DFT results

Stillinger-Weber (force field) predicts that monoclinic ordered ZnS0.2Se0.4Te0.4 in Cm has an incompressibility of 82 GPa.

DFT (PBEsol) predicts that Hf5WCu2 in Fmmm has a calculated E_gap of 0.00 eV.

r2SCAN+D3(BJ) predicts that tetragonal niobium vanadium boride NbVB(100) surface in I4/mmm (8.2 Å thin film) has a surface energy per unit area of 3.91 J/m2.

PET-OMat-S (machine-learned potential) predicts that a tin dopant on an aluminum site (14-fold site) in monoclinic intermetallic LuMn4Al8 in C2/m (1 out of 16) has a substitution energy E_sub of 0.72 eV.

PBEsol+DMFT predicts that a nitrogen dopant on an oxygen site (4-fold site) in tetragonal La2Nb2O5S2 in I4/mmm (dopant: N, 20%) has a maximum long-time d-shell magnetic moment in the paramagnetic phase of 0.265 μB and a maximum short-time (τ = 0) d-shell moment of 1.463 μB.

HISS+SOC predicts that an atomically thin sheet of rhombohedral ordered Hf0.25Zr0.75Se2 in R-3m (number of layers: 2) has an ionisation energy of 6.28 eV.

SG4 predicts that monoclinic intermetallic Ta5Pt(100) surface in C2/m (4.8 Å thin film) (remark: doubtful) has a near-Fermi-level density of states (DOS, window half-width ≈ 0.2 eV) of 1.300 states/eV per atom.

DFT (r2SCAN) gives a neutral Cd interstitial in MgCd3SeTe3 in R3m (32-atom cell, from the pure elements) a defect formation energy of 2.19 eV.

DFT (r2SCAN) gives triclinic lanthanum cobalt rhodium carbide La6CoRhC8 in P-1 a volume of 17.4 Å³ per atom.

WC gives double perovskite Ba2INaO6 a polycrystalline longitudinal sound velocity of 5.182 km s⁻¹, a polycrystalline transverse sound velocity of 3.069 km s⁻¹ and a Debye characteristic temperature from elastic data of 413.9 K.

DFT (PBEsol) predicts that a (100) film of FeNi4 (about 7 Å thick ({211} on the underlying cubic axes), with Pd for the outermost Ni) has a work function of 4.95 eV.

DFT (PBEsol) gives orthorhombic intermetallic VCr3Fe10 in Amm2 a mass per unit volume of 8.228 g cm⁻³, an average nearest-neighbor distance of 2.412 Å, an a of 3.995 Å, a length of lattice vector b of 3.995 Å, a c of 19.36 Å and a mean Cr–neighbor distance (8 nearest neighbors) of 2.432 Å.

hybrid DFT (HSE06) predicts that orthorhombic intermetallic WRh5(010) surface in Amm2 (5.4 Å thin film) has a near-Fermi-level density of states (DOS, window half-width ≈ 0.2 eV) of 0.738 states/eV per atom.

hybrid DFT (HSE06) gives orthorhombic ordered Ga0.375Al0.625As in Pmm2 a calculated widest DOS gap near the Fermi level EF of 2.092 eV and a calculated HOMO-LUMO gap of 2.092 eV.

DFT (PBEsol) predicts that a zirconium dopant on a strontium site in tetragonal intermetallic SrPdSn3 in I4mm (1 out of 5) has a near-Fermi-level density of states (DOS, window half-width ≈ 0.4 eV) of 0.394 states/eV per atom.

DFT-LDA gives AuCu3-type Pb3U(111) surface (10.9 Å thin film) (remark: not the ground state; doubtful) a work function of 4.07 eV.